PBE+U run on LiMnIrO4 [Imma, orthorhombic] finished: maximum spin magnetic moment on a single atom = 4.000 μB